formula  space group  functional  density [g/cm³]  energy above competing phases [meV/atom]  states at Fermi level [per eV per atom]
IrMg2Sn  P6_3/mmc  PBEsol  7.86  -89  0.38